DFT results

Task: estimate the MACE-MPA-0 (machine-learned potential) result for ThCr2Si2-type BaRu2As2.
Answer: volume 22.0 Å³ per atom

Task: estimate the HSE06 hybrid DFT result for a (100)-oriented orthorhombic In2Ga3As3Sb2 surface (space group Imm2) (film thickness 8.5 Å).
Answer: calculated smallest direct gap 1.384 eV

Q: What does r2SCAN meta-GGA give for a neutral Al monovacancy (VAl) (site 3 of 3) in monoclinic Sc3InAl3N7 (space group Cm) (simulation box of 42 atoms)?
A: The mean outward shift of the defect site's first shell of neighbours is 0.188 Å and the largest shift of a host atom is 0.230 Å.

Q: What does r²SCAN+rVV10 give for a 2D sheet of trigonal YHBrI (space group P-3m1) (3-layer slab) (remark: doubtful)?
A: The electron affinity is 2.70 eV.

Task: estimate the r²SCAN+rVV10 result for L12 TiPt3.
Answer: density of states within about 0.4 eV of the Fermi level 0.667 states/eV per atom

Task: estimate the HSE06 hybrid DFT result for a (0001)-oriented hexagonal Pt3Sn surface (space group P63/mmc) (film thickness 6.9 Å).
Answer: calculated band gap 0.00 eV

Task: estimate the SevenNet-0 (machine-learned potential) result for Ni substituting for Ge (NiGe) in L12 Fe3Ge (1 out of 8).
Answer: substitution energy 0.88 eV

Q: What does GGA-PBEsol give for orthorhombic CdNbVO6 (space group Amm2) (remark: doubtful)?
A: The mean electron mass is 2.13 electron masses.